Calculated properties

Task: estimate the ωB97M-V//ωB97X-D3(BJ) result for the dissociative attachment process e + AlBr₂ → Br + AlBr⁻ in the gas phase (remark: not checked against measurements).
Answer: thermochemical reaction threshold ΔE(0 K) 2.00 eV

Task: estimate the rev-vdW-DF2 result for an atomic nitrogen overlayer on the silicon-terminated (210) face of HfSi (unit cell with b < c < a) (slab cell with a surface area of 1.07 nm²) (remark: the surface itself rearranges; lies above a mixture of thinner and denser layers in rev-vdW-DF2).
Answer: work function at an adsorbate density of 9.4 nm⁻² 5.32 eV and average QTAIM (Bader) charge per adsorbate at 9.4 nm⁻² -1.86 e

Q: What does r2SCAN + Boltzmann transport give for C54 TiSi2(001) under a thin melt-quenched TaN layer (layer of 45 atoms per nm², mean of 2 samples, 157 Å² surface cell, with a the shortest axis and c the longest) (remark: this method missed its lab check on pure metals; a learned potential made the layer; the bare face reconstructs in this cell)?
A: The surface diffuseness 1 − p (0 = fully specular) is 0.814, the resistivity size-effect coefficient per surface, Δρ × t, thick-film limit, average over current directions is 13.37 μΩ cm nm, the one surface's contribution to (ρ − ρ_0)d in a thick film with current along [100] is 14.78 μΩ cm nm and the one surface's contribution to (ρ − ρ_0)d in a thick film with current along [010] is 11.95 μΩ cm nm.

Q: What does PBE0-D3(BJ)//ωB97X-D3(BJ) give for Br⁻ formation from gaseous SiF₃Br by electron-induced ion-pair dissociation, leaving SiF₃⁺ (remark: not checked against measurements)?
A: The thermochemical reaction threshold ΔE(0 K) is 10.14 eV.

Q: What does r2SCAN meta-GGA give for a Zn atom (bonded to 4 O at 1.93 to 2.09 Å) in a-InGaZnO₄ cooled at a rate of 270 × 10¹² K/s (pristine structure from quench run 4) (remark: such values missed their lab check; a learned potential made the glass; the sign means little, as η is near 1)?
A: The nuclear quadrupole coupling constant C_Q of ⁶⁷Zn is -18.3 MHz and the asymmetry parameter η of the electric field gradient tensor is 0.94.

Task: estimate the HSE06 hybrid DFT result for wurtzite AlN with Ga on 8.33% of the cation sites and Y on 8.33% of the cation sites (stress-free, one quasi-random Al40Ga4Y4N48 cell, single domain) (remark: the same calculation in r2SCAN+rVV10 missed its lab check).
Answer: d33 6.7 pm/V, d31 -2.8 pm/V, d15 -3.6 pm/V and substrate-clamped piezoelectric response d33,f along c 4.78 pm/V

Q: What does r2SCAN-D4//ωB97X-D3(BJ) give for the gas-phase oxidative addition RhCl(PF3)2 + NH3 → RhH(NH2)Cl(PF3)2 (remark: the same calculation in ωB97M-V missed its lab check on transition metals' reaction enthalpies)?
A: The Δ_rH(298 K) is -8.2 kJ mol⁻¹.

Q: What does ωB97M-V/SMD//B3LYP-D4 with no outer waters and a literature proton hydration energy give for the dissociation of aqueous [V(OH)(H₂O)₅]²⁺ into [V(OH)₂(H₂O)₄]⁺ and H⁺ (remark: this method missed its lab check; the method's mean absolute error on like measurements is 4.1 log units)?
A: The acid ionization constant (pK_a) at 25 °C is -0.1 and the ΔG°_rxn(25 °C) is -0.6 kJ mol⁻¹.

Task: estimate the ωB97M-V//PBE0-D3(BJ) result for the gas-phase reaction MoCp2Cl2 → MoCp2Cl + Cl (remark: not checked against measurements).
Answer: Δ_rH(298 K) 275.9 kJ mol⁻¹

Task: estimate the CCSD(T)//ωB97X-D3(BJ) result for Br atom loss from gaseous BFBr to form BF (remark: not checked against measurements).
Answer: bond dissociation energy at 0 K 1.92 eV

Q: What does HSE06 ΔSCF on r2SCAN+rVV10 geometries give for a surface O atom (bonded to H and Si, and to Al of the adsorbate; 0.1 Å below the adsorbate-free surface's top heavy atom) beside the adsorbed product of the step O-AlEt2* + NH3 → O-AlEt(NH2)* + C2H6 (earlier: AlEt3 monomer binds at O-H and loses Et as C2H6) on OH-terminated α-cristobalite SiO₂(101) bearing 4.9 single Si–OH groups per square nanometer (coverage = 0.61/nm2) (remark: its lab check passed, but had no case like this; the product may have lower forms)?
A: The O 1s XPS binding energy referred to the vacuum level of the surface before adsorption and calibrated to a single measured peak is 540.02 eV and the oxygen 1s core-electron binding energy shift (ΔCEBE) from the same level in the substrate is 2.07 eV.

Q: What does HSE06 ΔSCF on r2SCAN+rVV10 geometries give for an Al atom (in C4H10AlO; bonded to O and C, and to 2 F of the surface) of reacted AlMe2(OiPr) (split into C4H10AlFO (with F from the slab, on F) and CH3 (on Si)) on β-Si3N4(0001) with 6.0 F and 6.0 NH per nm² (coverage 0.67 per nm²) (remark: its lab check passed, but had no case like this; its calibration, in a metal, may not carry over; other products may be lower)?
A: The Al 2p3/2 XPS binding energy referred to the vacuum level of the surface before adsorption and calibrated to a single measured peak is 79.37 eV.